Computed values

ZrN (space group Fm-3m, No. 225), Mn impurity, element-rich limits at μ_i = μ_i(pure element) or where a vacancy formation energy reaches zero, other compounds neglected / RPBE on r2SCAN geometries (remark: the same calculation in r2SCAN missed its lab check) / equilibrium activation energy of diffusion by N vacancies, from its most stable site (Zr-rich): 3.61 eV / equilibrium activation energy of diffusion by N vacancies, from its most stable site (N-rich): 9.52 eV